* cubic Ba₂AlSbO₆ (space group Fm3̄m): LDA (remark: doubtful) harmonic mean of the directional hole effective masses 0.938 m₀